Calculated properties

Compound; Symmetry; Theory; Result
Sn2Cu; C2/c; r2SCAN+SOC; density of states within about 0.2 eV of the Fermi energy 0.402 states/eV per atom
SrYGa4; F-43m; AM05; density of states within about 0.4 eV of the Fermi energy 0.494 states/eV per atom